Computed values

crystal; symmetry; system; functional; wavenumber of the lowest-lying optical phonon at the Brillouin zone centre (negative if imaginary) [1/cm]
TiGa2SrO6; R32; -; SevenNet-l3i5 (machine-learned potential); -326.5
zinc-blende gallium antimonide; F-43m; (110) plane strained biaxially by +1.5%; DFT (PBE); 202.8
TaScBa2O6; P4/mmm; -; DFT (LDA); 25.91
white tin (tin); -; -; DFT (r2SCAN); 48.44
RuAl2; Fm-3m; -; DFT (LDA); 269.5
α-titanium; P63/mmc; (0001) plane strained biaxially by -0.8%; DFT (r2SCAN); 145.9
In3P2Sb; I-4m2; constrained to the In3As2Sb lattice; MACE-MPA-0 (machine-learned potential); 55.81
HfZrSe4; P-4m2; at 1 GPa; PET-OMAD-S (machine-learned potential); -48.18
InCd3; Pm-3m; -; SevenNet-0 (machine-learned potential); 13.07
C3Si2; R3m; -; MACE-MPA-0 (machine-learned potential); 140.4
hafnium germanate (HfGeO4); Cmmm; shear strain of +5.4% between the [001] and [100] directions; MACE-MPA-0+D3(BJ) (machine-learned potential); 119.7
SnZnCl6; -; two-dimensional (2D) nanosheet; DFT (PBEsol); 65.30